Mg-substituted polar orthorhombic Hf0.5Zr0.5O2 with Mg on 3.12% of cation sites and 1.56% of the O sites vacant to compensate it, on a (111) polar-phase template at 0% epitaxial strain, in its own energetically favored orientation, one Zr16Hf15MgO63 quasirandom configuration
functional: r2SCAN+rVV10
effective coordination number of Mg: 5.5
mean bond length of Mg: 2.105 Å
effective coordination number of Hf: 6.7
mean bond length of Hf: 2.129 Å
effective coordination number of Zr: 6.7
mean bond length of Zr: 2.143 Å

tetragonal (P42/nmc) HfO2 with Mg on 3.12% of the cation sites and compensating vacancies on 1.56% of the O sites, clamped to the polar phase's (111) plane at +1% biaxial strain, in its own lowest orientation, one quasi-random Hf31MgO63 cell
functional: r2SCAN+rVV10
remark: the tetragonal cell is distorted, and is tetragonal only on average
effective coordination number of Mg: 5.5
mean bond length of Mg: 2.111 Å
effective coordination number of Hf: 6.5
mean bond length of Hf: 2.129 Å
effective coordination number of O: 3.3
mean bond length of O: 2.130 Å